[DFT-LDA] As4 Bi1 La5 (I4/mmm), v_{La}⁰ center (next to 5 As and 1 Bi), 30-atom cell, from the pure elements (remark: doubtful: it includes the strain energy of another functional's geometry): formation energy = 6.01 eV
[DFT-LDA] Ag2 Ba1 S1 Si1 Te3 (P1), v_{Ag}⁰ center (site 2 of 2), 32-atom cell, from the pure elements (remark: doubtful: it includes the strain energy of another functional's geometry): formation energy = 0.28 eV